Simulation summary

Compound  Space group  Case  Theory  Result
Mo4N3  Imm2  (011) surface  DFT (r2SCAN)  r²SCAN adsorption energy of O -2.20 eV; r²SCAN adsorption energy of N -2.23 eV; E_ads(N) − E_ads(O) (r2SCAN) -0.032 eV
rhombohedral Pt3Se4  R-3m  (0001) surface plane  DFT (r2SCAN)  r²SCAN adsorption energy of O 2.163 eV; ΔE_OOH* (r2SCAN) 4.50 eV; ΔE(O*) − ΔE(OOH*) computed with r2SCAN -2.34 eV
rhombohedral Zr2CN  R-3m  (10-14) surface plane  DFT (r2SCAN)  r²SCAN adsorption energy of O -0.19 eV
rhombohedral Zr4CN3  R-3m  (01-18) surface plane  DFT (r2SCAN)  r²SCAN adsorption energy of O -1.165 eV
trigonal Mn4Fe2Ga3  P-3m1  (11-20) surface plane, slab: large  DFT (r2SCAN)  r²SCAN adsorption energy of O -0.931 eV
cubic CoIrBe2  Fm-3m  (100) surface plane  DFT (r2SCAN)  r²SCAN adsorption energy of O -1.41 eV
tetragonal Nb4WSi3  I4/mcm  -  DFT (r2SCAN)  r²SCAN adsorption energy of O -2.451 eV
orthorhombic Fe5Ir3  Cmmm  (221) surface plane  DFT (r2SCAN)  r²SCAN adsorption energy of O -0.84 eV; ΔE_CO* (r2SCAN) -2.39 eV; ΔE(O*) − ΔE(CO*) computed with r2SCAN 1.548 eV
tetragonal Fe2CoAl  P4/nmm  (100) surface plane, slab: large  DFT (r2SCAN)  r²SCAN adsorption energy of O -1.262 eV
TaGe  P213  (110) surface  DFT (r2SCAN)  r²SCAN adsorption energy of O -1.991 eV
cubic MnCo3  Pm-3m  (111) surface plane  DFT (r2SCAN)  r²SCAN adsorption energy of O -0.716 eV
cubic VFe2Be  Fm-3m  (100) surface plane  DFT (r2SCAN)  r²SCAN adsorption energy of O -2.07 eV